Calculated properties

DFT (LDA) predicts that Ge2RhVTe6 [R3] has an average DOS within approximately ±0.2 eV of the Fermi level of 0.473 states/eV per atom, a degree of spin polarisation around EF of 81.21 % and a largest local magnetic moment (spin contribution) of 1.825 μB. DFT (LDA) predicts that the (10-10) surface of zinc telluride [P63mc] (film thickness 7.4 Å) has an ionisation energy of 5.4 eV. Experiment gives ZnTe (F-43m) an ionisation energy of 5.79 eV. PET-OMAD-S (machine-learned potential) predicts that the (0 1 0) surface of YSc4N5 [Immm] (film thickness 9.2 Å) has a surface energy per unit area of 1.2 J m-2. MACE-MPA-0 (machine-learned potential) gives a neutral Mg interstitial in MgO [P42/mnm] (32-atom cell, Mg-rich) a formation enthalpy of 2.1 eV.